First-principles data

| crystal | space group | theory | result |
|---|---|---|---|
| NpCoBeP₂ | I4̄m2 | r²SCAN | mean Bader charge (Np) 1.48 e; mean Bader charge (Co) -0.08 e; mean Bader charge (Be) 1.61 e; mean Bader charge (P) -1.51 e |
| La₂Au₃Sn₆ | I4mm | r²SCAN | mean Bader charge (La) 1.53 e; mean Bader charge (Au) -1.00 e; mean Bader charge (Sn) -0.01 e |
| CaPdZn₂ | Pnma | r²SCAN | mean Bader charge (Ca) 1.38 e; mean Bader charge (Pd) -1.10 e; mean Bader charge (Zn) -0.14 e |
| Sr₂Cu₃Au | Fmmm | r²SCAN | mean Bader charge (Sr) 1.38 e; mean Bader charge (Cu) -0.54 e; mean Bader charge (Au) -1.15 e |
| VWIr₆ | P6̄m2 | r²SCAN | mean Bader charge (V) 1.40 e; mean Bader charge (W) 1.35 e; mean Bader charge (Ir) -0.46 e |
| Ti₅FeRu₄ | P4/mmm | r²SCAN | mean Bader charge (Ti) 1.40 e; mean Bader charge (Fe) -1.17 e; mean Bader charge (Ru) -1.46 e |
| Ca₄NiZn₃ | Pmm2 | r²SCAN | mean Bader charge (Ca) 1.29 e; mean Bader charge (Ni) -1.47 e; mean Bader charge (Zn) -1.24 e |
| YFeGa2 | Cmmm | r²SCAN | mean Bader charge (Y) 1.70 e; mean Bader charge (Fe) -0.38 e; mean Bader charge (Ga) -0.66 e |